1. beta-Si3N4 (P63/m), C on N's site next to C on Si's site, charge -3, C1 symmetry, atom: the other of the defect's two C, with 1 C, 1 N and 1 Si as neighbours: r²SCAN (remark: further local modes may be missing) single-atom spring constant k_max along the stiffest direction with all other atoms clamped 52.7 eV/Å², on-site IFC (intermediate axis, other atoms fixed) 31.7 eV/Å², minimum principal value of the onsite force-constant tensor Φii (all other atoms clamped) 16.2 eV/Å²
2. Σ13 (320) twin boundary in B20 CoSi: PBEsol + Landauer transport (remark: the same calculation in r2SCAN missed its lab check on pure metals' clean boundaries; sensitive to the cell, as the crystal has few channels; its magnetic state is unsure) area-specific resistance 47.6 fΩ m², average electron reflection coefficient 78.2 %, conductance per area from the Landauer formula 0.01643 ×10¹⁵ S/m²
3. alpha-aluminum(III) oxide (R-3c), Os_{Al} defect, q = -1: r²SCAN (remark: such values missed their lab check, which had only other elements) Al 2p EB(defective) − EB(pristine) in the initial-state picture for an atom 2.6 Å from the defect centre -0.27 eV, initial-state contribution to the Al 2p XPS binding-energy shift from the pristine crystal, averaged over 3 atoms 2.8 Å from the defect centre -0.41 eV, initial-state contribution to the Al 2p XPS binding-energy shift from the pristine crystal, averaged over 3 atoms 3.3 Å from the defect centre -0.51 eV, initial-state contribution to the Al 2p XPS binding-energy shift from the pristine crystal, averaged over 2 atoms 3.6 Å from the defect centre -0.50 eV
4. Ir(C2H4) on the Si-terminated IrSi(011) surface (axes b < a < c): optB88-vdW//rev-vdW-DF2 (remark: the same calculation in rev-vdW-DF2 missed its lab check) ΔEf (vs. Ir(s), CH4(g), H2(g)) 1.71 eV
5. bare molybdenum(110), reaction MoCl5 → MoCl4* + Cl* at a full inhibitor layer of acetic acid (bound by AcOH → C2H3O* + O* + ½ H2; 3.9 per nm²), slab cell with a surface area of 1.54 nm²: r2SCAN+rVV10 (remark: not checked against measurements) reaction energy before product desorption, relative to the separated reactants -3.36 eV
6. a-SiO2 (4.1 OH/nm²), reaction [C5H13O2Si]* + Ru(PhEt)(Et-chd) → [C5H13O2Si]Ru(PhEt)* + Et-chd (Ru(PhEt)(Et-chd) = (1-ethyl-1,4-cyclohexadiene)(ethylbenzene)ruthenium) at a full inhibitor layer of trimethoxy(propyl)silane (bound by Si(nPr)(OMe)3 + H* → SiC5H13O2* + CH4O; 2.8 per nm²), slab cell with a surface area of 1.45 nm²: rev-vdW-DF2//r2SCAN+rVV10 (remark: not checked against measurements; one patch of a glass that a learned potential made; the slab has a lower form) reaction energy including product desorption, relative to the separated reactants 2.57 eV
7. gas-phase reaction NbO(OEt)3 → NbO(OEt)2 + OEt: a collision-limit estimate on ωB97M(2)//PBE0-D3(BJ) (remark: not checked against measurements) log10 of an upper bound on the high-pressure rate constant in s⁻¹ at 200 °C -29.7, log10 of an upper bound on the high-pressure rate constant in s⁻¹ at 300 °C -21.1, log10 of an upper bound on the high-pressure rate constant in s⁻¹ at 400 °C -15.0
8. Al at the coincidence interface of Mo(110) with N-terminated TiN(111), one solute atom per 0.98 nm², matched at 14:13 surface cells, rotated by 0.8°, TiN strained by 0.2% and -2.7%: GGA-PBEsol (remark: the same calculation in r2SCAN missed its lab check; an idealized interface, with no sites tried inside the TiN; the fracture surfaces are metastable) Δ(2γ_int) per solute atom in the Rice-Wang model, solute on the Mo fracture surface (negative = embrittling) -0.97 eV